DFT results

r²SCAN run on Mg3CdZn2S6 (Cm, monoclinic), Al replacing Mg (site 1 of 3), 1 in 9 finished: lattice parameter a = 13.05 Å, cell parameter along the b axis = 3.966 Å, c = 11.29 Å, mean distance between the dopant and its 4 nearest neighbours = 2.290 Å, change in average atomic volume = 0.488 %
r²SCAN run on UReB3 (P63/mmc, hexagonal), Sc replacing U, 1 in 12 finished: lattice parameter a = 5.057 Å, c = 5.087 Å, mean distance between the dopant and its 12 nearest neighbours = 2.637 Å, change in average atomic volume = -0.371 %
r²SCAN run on CaAu10Ag2 (P-1), Li substituting for Ag, 1 in 4 finished: lattice parameter a = 5.558 Å, cell parameter along the b axis = 7.078 Å, c = 7.302 Å, mean distance between the dopant and its 10 nearest neighbours = 2.719 Å, change in average atomic volume = -1.365 %
r²SCAN run on Au5Cu3Sn8 (P3m1, trigonal) finished: lattice parameter a = 4.281 Å, c = 21.45 Å
GGA-PBEsol run on hcp copper (P63/mmc, hexagonal), under +1.5% of biaxial strain in the (0001) plane finished: lattice parameter a = 2.562 Å, c = 4.098 Å
GGA-PBEsol run on InAu2SnBi (C2/m, monoclinic) finished: lattice parameter a = 13.82 Å, cell parameter along the b axis = 4.383 Å, c = 10.40 Å, ρ = 11.30 g/cm^3, average nearest-neighbor distance ⟨d_NN⟩ = 2.825 Å, conventional unit-cell parameter β = 128.7 °
r²SCAN run on MoB3 (R-3m), C substituting for B, 1 in 24 finished: lattice parameter a = 5.172 Å, c = 9.428 Å, mean distance between the dopant and its 3 nearest neighbours = 1.646 Å, change in average atomic volume = -0.417 %
GGA-PBEsol run on NbCoAs (Pnma, orthorhombic) finished: lattice parameter a = 6.223 Å, cell parameter along the b axis = 3.716 Å, c = 7.061 Å, ρ = 9.224 g/cm^3, average nearest-neighbor distance ⟨d_NN⟩ = 2.411 Å, closest atom–atom distance = 2.311 Å